Within r2SCAN meta-GGA, a platinum-on-iridium substitution in Ir2La2Ni (C2/m) (substitution level 1/12) is found to have an energy of substitution of -0.78 eV.
As2CuFe2H2O10 (P-1) was studied in WC (remark: not the ground state; doubtful), where its largest local magnetic moment (spin contribution) equals 4.026 Bohr magnetons.
A neutral vacancy on the gold sublattice (4-fold site) in Au3Ga4La2Zn (P-4m2) (30-atom supercell) was studied in HSE06 hybrid DFT, where its D(E) averaged from about 0.4 eV below to about 0.4 eV above EF equals 0.397 states/eV per atom.
Within DFT-LDA, In5Sn (R32) (remark: doubtful: it includes the strain energy of another functional's geometry) is found to have a formation energy from the elements of 0.03 eV/atom.
A (110) surface slab of FePtSc2 (thickness ~11 Å, Ru replacing the outermost Fe atoms) was studied in HSE06 hybrid DFT (remark: doubtful), where its D(E) averaged from about 0.2 eV below to about 0.2 eV above EF equals 0.551 states/eV per atom.
Within PBEsol+DMFT, LiPdScSn (F-43m) is found to have a max. long-lived d moment (PM state) of 0.008 Bohr magnetons and a highest instantaneous on-site magnetic moment of the d electrons of 0.724 Bohr magnetons.
Within r2SCAN meta-GGA, neutral interstitial germanium in Ge11Sn (Pmm2) (24-atom supercell) is found to have a max. displacement of host atoms of 0.220 angstrom.
HfMgPd2 (P6_3/mmc) was studied in r2SCAN meta-GGA, where its lattice constant a equals 4.361 angstrom and its c-axis lattice parameter equals 8.544 angstrom.
The (001) face of AuPSr (P2_13) (film thickness 9.8 Å) was studied in HISS, where its ionization energy equals 4.18 eV.
Within AM05, the (10-10) face of BaKSb (P6_3/mmc) (film thickness 10.3 Å) is found to have a WF of 2.64 eV.
Y2PdGa (P4/mmm) was studied in r2SCAN+SOC, where its D(E) averaged from about 0.4 eV below to about 0.4 eV above EF equals 0.544 states/eV per atom.
The (010) face of C7Nb10 (C2/m) (film thickness 15.5 Å) was studied in r2SCAN meta-GGA (remark: doubtful: it includes the strain energy of another functional's geometry), where its surface formation energy equals 2.80 J/m².
The (100) face of AgBr2I (C2/m) (film thickness 3.7 Å) was studied in DFT (PBEsol), where its electron affinity (EA) equals 4.52 eV.
A neutral vacancy on the manganese sublattice (10-fold site) in BaMn2O14Si4Sr2 (C2) (46-atom supercell) was studied in HSE06 hybrid DFT, where its max. displacement of host atoms equals 0.348 angstrom.
A carbon-on-oxygen substitution (next to 2 Mo and 1 Ni) in wolframite-type nickel molybdate (P2/c) (substitution level 1/32) was studied in r2SCAN meta-GGA (remark: not the ground state; doubtful: a label or description may not fit the structure that was computed), where its mean dopant–neighbour distance over the 3 closest atoms equals 1.825 angstrom.
Within HSE06 hybrid DFT, Ba2SiS4 (P21/m) is found to have a mean atomic volume of 27.4 Å³ per atom.
A 2D form of GeMnTe3 (R-3) (1L nanosheet) was studied in DFT-LDA, where its D(E) averaged from about 0.2 eV below to about 0.2 eV above EF equals 0.590 states/eV per atom, its DOS spin polarization near EF equals 78.49 % and its largest local magnetic moment (spin contribution) equals 4.242 Bohr magnetons.
Within vdW-DF-cx, the (110) surface of TiMo2Al (F-43m) (6.6 Å film) is found to have a D(E) averaged from about 0.2 eV below to about 0.2 eV above EF of 0.823 states/eV per atom.
Neutral interstitial nitrogen in Hf4N4Nb (I4/m) (36-atom supercell) was studied in vdW-DF3-opt1, where its D(E) averaged from about 0.4 eV below to about 0.4 eV above EF equals 0.320 states/eV per atom.
Within r2SCAN meta-GGA, the (010) face of Mo4NbW (Cmm2) (film thickness 11.2 Å) is found to have a WF of 4.58 eV.
Within HSE06 hybrid DFT, Mo3Nb2 (R-3m) is found to have a calculated Eg of 0.00 eV.
A (010) film of TlCdSb (about 10 Å thick, with In for the outermost Tl) was studied in r2SCAN meta-GGA, where its ionization energy equals 4.19 eV.
Within DFT-LDA, the (001) surface of LaAs2 (P21/c) (20.3 Å film) is found to have an electron affinity (EA) of 3.58 eV.
Co2Rh (P4/nmm) was studied in r2SCAN meta-GGA, where its magnetic moment equals 1.48 μB per atom.
The (110) face of CoNi2Sn4 (C2/m) (film thickness 3.8 Å) was studied in r2SCAN+rVV10, where its WF equals 4.57 eV.
Bi2O7Te2 (C2/m) was studied in DFT (PBEsol), where its calculated Eg equals 2.42 eV.
Within TASK, a lead-on-chromium substitution in C40 chromium disilicide (P6_222) (substitution level 1/9) is found to have a calculated E_gap (HOMO-LUMO) of 0.000 eV.
The (11-20) surface of BaAuGe (P-6m2) (6.7 Å film) was studied in DFT-LDA (remark: doubtful: it includes the strain energy of another functional's geometry), where its surface formation energy equals 0.99 J/m².
Cd4Se3Te (Pm) was studied in DFT (PBEsol), where its calculated largest Eg near the Fermi energy equals 0.297 eV and its calculated E_gap (HOMO-LUMO) equals 0.297 eV.
A lead-on-indium substitution in a sheet of InSbSe3 (substitution level 1/4) was studied in HSE06 hybrid DFT, where its calculated largest Eg near the Fermi energy equals 0.676 eV and its calculated E_gap (HOMO-LUMO) equals 0.000 eV.
Within vdW-DF, a (001) surface slab of HfIn2O5 (thickness t ≈ 11 Å (ordered-cell indices), V substitution at the outermost In sites) is found to have an electron affinity (EA) of 3.87 eV.
Within DFT (PBEsol), PtPd8As2 (C2/m) is found to have a mean atomic volume of 14.9 Å³ per atom.